Task: estimate the HSEsol result for the (100) surface of NbFeNi2 (I4/mmm) (7.2 Å film) (remark: doubtful: it includes the strain energy of another functional's geometry).
Answer: specific surface energy 2.6 J/m^2

Task: estimate the v2-sregTM result for the (0001) face of rhombohedral Fe4Co3 (R-3m) (5.7 Å thick film).
Answer: average DOS within approximately ±0.2 eV of the Fermi level 0.439 states/eV per atom and highest spin moment of any atom 3.088 μ_B

Task: estimate the PBEsol result for TiSiSb (P4/nmm).
Answer: average DOS within approximately ±0.2 eV of the Fermi level 0.448 states/eV per atom, shear modulus (VRH average) 99.23 GPa, polycrystalline Young's modulus (Hill) 233.8 GPa, elastic stiffness c11 224.2 GPa, elastic stiffness c12 81.16 GPa and elastic stiffness c13 62.27 GPa

Q: What does PBEsol give for Hf2Ta3WSn2 (Pm)?
A: The crystal density is 14.21 g/cm³, the mean nearest-neighbour (NN) spacing is 2.807 Å, the average distance between W and its 8 nearest neighbours is 2.787 Å and the average distance between Ta and its 8 nearest neighbours is 2.879 Å.

Q: What does PBEsol give for a (100)-oriented slab of PdF4 (≈12 Å thick, F → Br substitution at the outermost F sites) (remark: doubtful: the gap is so narrow that the bands may be crossed or inverted)?
A: The computed energy gap is 0.0 eV.

Q: What does PBEsol give for Fe3Co3Pt2 (Fmmm)?
A: The polycrystalline longitudinal sound velocity is 5.208 km/s, the isotropic aggregate V_S is 2.848 km/s and the Debye temperature from elastic constants is 412.4 K.

Task: estimate the PBEsol result for the (10-10) face of trigonal CoPt2Ni3 (P-3m1) (4.6 Å thick film).
Answer: specific surface energy 2.3 J/m^2

Task: estimate the HSE06 result for substitutional Al on the As site (site 1 of 2) in orthorhombic La5As4S (Fmmm) (substitution level 1/12).
Answer: substitution energy 3.9 eV

Q: What does HSE06 give for substitutional Sn on the Ga site in tetragonal ScZn2Ga (P4/mmm) (substitution level 1/8)?
A: The average DOS within approximately ±0.4 eV of the Fermi level is 0.417 states/eV per atom.

Task: estimate the vdW-DF3-opt2 result for the (110) face of monoclinic Bi2Ti2O7 (C2/m) (16.7 Å thick film) (remark: doubtful: it includes the strain energy of another functional's geometry).
Answer: specific surface energy 0.7 J/m^2

Task: estimate the HSE06 result for substitutional Ga on the B site in cubic AlB3N4 (P-43m) (substitution level 1/12) (remark: doubtful: it includes the strain energy of another functional's geometry).
Answer: substitution energy 1.8 eV

Q: What does HSEsol give for substitutional Sb on the W site in monoclinic MgWO4 (substitution level 1/4)?
A: The computed widest band gap in the vicinity of the Fermi level is 3.457 eV, the computed energy of the lowest unoccupied state relative to the highest occupied state is 0.505 eV, the total spin magnetic moment of the cell is 1 μ_B and the highest spin moment of any atom is 0.360 μ_B.
Experimentally, undoped MgWO4 (wolframite, P2/c) has a band gap of 4.06 eV (direct, optical absorption).

Q: What does PBEsol give for KCuTe (P-6m2)?
A: The harmonic mean of the directional hole effective masses is 0.241 m_e, the shear modulus (VRH average) is 20.10 GPa, the polycrystalline Young's modulus (Hill) is 50.24 GPa, the elastic stiffness c11 is 94.85 GPa and the elastic stiffness c12 is 37.23 GPa.

Q: What does PBEsol give for Ag substituting for Zr in Ruddlesden-Popper Ba2ZrO4 (I4/mmm) (1 in 5)?
A: The total spin magnetic moment of the cell is 1 μ_B and the highest spin moment of any atom is 0.343 μ_B.

Q: What does r²SCAN give for neutral S on the Te site (site 2 of 5) in trigonal MgCd5STe5 (P3m1) (vs. pure elements, 36 atoms/cell)?
A: The E_form is -0.4 eV.

Q: What does r2SCAN+D3(BJ)+SOC give for a neutral Zr interstitial in ZrTaSn2Se8 (P2/m) (36-atom cell, from the pure elements) (remark: doubtful: it includes the strain energy of another functional's geometry)?
A: The E_form is -2.6 eV.